Simulation summary

- chd(ads) → cyclo[CH$_2$CHCHCHCHCH](ads) + H(ads) on Cl-precovered Ru(0001) (5.9 Cl per nm²), 1.02 nm² cell, chd: 1,3-cyclohexadiene: harmonic transition-state theory on r2SCAN+rVV10//rev-vdW-DF2 (remark: the same calculation in rev-vdW-DF2 missed its lab check on clean surfaces' barriers; any barrier to entering the layer is left out) log10 of the reaction probability per collision from the gas (300 °C, if the layer doesn't block it) 0.0
- gaseous LaBr3, name: lanthanum tribromide: binary-encounter-Bethe (BEB) theory on G0W0 levels//ωB97X-D3(BJ) (remark: not checked against measurements) total electron-impact ionization cross section at 100 eV 17.2 Å², total electron-impact ionization cross section at 200 eV 12.7 Å², total electron-impact ionization cross section at 500 eV 7.09 Å², total electron-impact ionization cross section at 1000 eV 4.20 Å²